Calculated properties

crystal  symmetry  case  theory  remark  result
tetragonal AlAuTi  #107  -  AM05  -  DOS within ~0.2 eV of EF 0.564 states/eV per atom; mean Fermi speed 3.851 10⁵ m/s
cubic Ga2SrO4  #227  -  SOGGA11  -  formation energy -1.6 eV per atom
rhombohedral Rh4SiP  #166  antimony incorporated on the phosphorus sublattice, sublattice concentration 1/4  BEEF-vdW  -  DOS within ~0.4 eV of EF 0.601 states/eV per atom
tetragonal PdRb2H4  #136  -  HSE06  -  formation energy -0.4 eV per atom
tetragonal ReFeSr2O6(100) surface  -  thickness t = 5.5 Å  HSE06  -  calculated VBM–CBM gap 2.1 eV
tetragonal NiSe2(110) surface  #141  thickness t = 9.7 Å  MACE-MPA-0 (machine-learned potential)  -  surface energy per unit area 0.3 J/m²
Zr2Co2Al  Immm  (010) surface, 7.8 Å film  r²SCAN+rVV10  -  DOS within ~0.2 eV of EF 0.645 states/eV per atom
tetragonal Rh2SrSiGe(110) surface  #129  thickness t = 8.5 Å  r²SCAN+SOC  doubtful: it includes the strain energy of another functional's geometry  surface energy per unit area 1.1 J/m²
tetragonal NiTiHf2(110) surface  #123  thickness t = 6.6 Å  HSE06  -  workfunction 3.9 eV
orthorhombic Al5Ni2Co2Ru(010) surface  #38  thickness t = 4.0 Å  HSE06  -  DOS within ~0.2 eV of EF 0.262 states/eV per atom; near-EF spin polarization 16.22 %; maximum site-projected spin moment 2.028 μB
HfZr3Se6Te2  P3m1  neutral Se interstitial, 36-atom cell, from the pure elements  r²SCAN+D3(BJ)  -  E_f 1.6 eV
hexagonal Mo4WN5  #187  neutral vacant molybdenum site (site 1 of 2), 40-atom host supercell  HSE06  doubtful: the cells may differ in a second way, such as a distortion that only some of them made, so their differences needn't come from the stated change  DOS within ~0.4 eV of EF 0.331 states/eV per atom
NbV4Pt5  P4/mmm  -  HSE06  -  calculated VBM–CBM gap 0.0 eV
rhombohedral PtIrTe6(10-10) surface  #148  thickness t = 9.4 Å  r²SCAN  -  DOS within ~0.2 eV of EF 0.458 states/eV per atom
MgZr2  C2/m  (10-11) surface, 8.2 Å film  r²SCAN  -  average nearest-neighbor distance 3.073 Å; film thickness measured between the outermost atomic centers 6.213 Å; minimum interatomic distance 2.980 Å
rhombohedral Ti2PSe2  #166  -  LDA (VWN)  -  DOS within ~0.2 eV of EF 0.425 states/eV per atom